Task: estimate the r2SCAN+rVV10 and r2SCAN result for Au2GeS3 [Cmc2_1] (remark: signs depend on the cell's orientation).
Answer: piezoelectric modulus e15 0.03 C/m2, piezoelectric modulus e24 -0.08 C/m2, piezoelectric modulus e31 0.04 C/m2, piezoelectric modulus e32 0.00 C/m2 and piezoelectric modulus e33 0.10 C/m2

Task: estimate the r2SCAN+rVV10 and r2SCAN result for Sn4TeS3 [Pm] (remark: signs depend on the cell's orientation).
Answer: piezoelectric modulus e31 0.00 C/m2, piezoelectric modulus e32 0.00 C/m2, piezoelectric modulus e33 -0.79 C/m2 and piezoelectric modulus e35 0.26 C/m2